At the r²SCAN+rVV10 level, CrGaS2 [Cm, no. 8] shows an atomic volume of 19.5 A^3/atom.
According to HSE06+D3, Bi3TeI7 [P3m1] has an atomic volume of 38.9 A^3/atom.